compound  space group  case  lab value  functional  result
LaRu3Si2  No. 191  +3% strain along [0001], no Poisson relaxation  -  MACE-MPA-0 (machine-learned potential)  softest optical mode frequency at q = 0 (negative if unstable) 53.88 cm⁻¹
Pd2NiSi6  I4/mmm  -  -  PBEsol  softest optical mode frequency at q = 0 (negative if unstable) 70.21 cm⁻¹
Pd3Ni3Mn2N2  No. 99  -  -  MACE-MPA-0 (machine-learned potential)  softest optical mode frequency at q = 0 (negative if unstable) 38.38 cm⁻¹
ScIn2AlN4  No. 65  -  -  PET-OMAD-S (machine-learned potential)  softest optical mode frequency at q = 0 (negative if unstable) 90.17 cm⁻¹
WMnB8  No. 10  -  -  PET-OMat-S (machine-learned potential)  softest optical mode frequency at q = 0 (negative if unstable) 127.2 cm⁻¹
CoC2N2S2  -  two-dimensional structure, +6% in-plane uniaxial strain perpendicular to the shortest lattice vector, other dimensions fixed  -  MACE-MPA-0 (machine-learned potential)  softest optical mode frequency at q = 0 (negative if unstable) 146.6 cm⁻¹
YScGaN3  Imm2  -  -  MACE-MPA-0 (machine-learned potential)  softest optical mode frequency at q = 0 (negative if unstable) -173.1 cm⁻¹
Ir2TlSn2  No. 164  -  -  PET-OMat-S (machine-learned potential)  softest optical mode frequency at q = 0 (negative if unstable) 54.56 cm⁻¹
Cu2CdTiS4  No. 121  (110) in-plane biaxial strain of -1.5%  -  PBEsol  softest optical mode frequency at q = 0 (negative if unstable) 53.98 cm⁻¹
wurtzite indium phosphide  -  +4.5% strain along [0001], no Poisson relaxation  -  revPBE  softest optical mode frequency at q = 0 (negative if unstable) 56.75 cm⁻¹
Ru3Ni  P-6m2  +3% biaxial strain in the (0001) plane  -  r2SCAN  softest optical mode frequency at q = 0 (negative if unstable) 126.5 cm⁻¹
copper aluminum disulfide (CuAlS2)  No. 166  -  CuAlS2 (chalcopyrite, I-42d): refractive index = 2.4  PBEsol  softest optical mode frequency at q = 0 (negative if unstable) 93.77 cm⁻¹; mean high-frequency relative permittivity 7.146; orientationally averaged refractive index in the long-wavelength limit 2.673